First-principles data

| Crystal | Space group | Method | n (λ = 589 nm, E at 50° to a) | b-axis refractive index at 589 nm | n(589 nm) at 28° from c |
|---|---|---|---|---|---|
| CaP₃ | C2/m | r2SCAN shifted to the HSE06 gap | 3.58 | 3.81 | 4.21 |